Crystal & System & Functional & Remark & Energy with respect to the monoclinic-phase film [meV per formula unit] \\
\hline
antipolar orthorhombic (Pbca) ZrO2 with La on 12.5% of the cation sites and compensating vacancies on 3.12% of the O sites & clamped to the polar phase's (001) plane at -2% biaxial strain, in its own lowest orientation, one quasi-random Zr28La4O62 cell & DFT-r2SCAN & not checked against measurements & -29.8 \\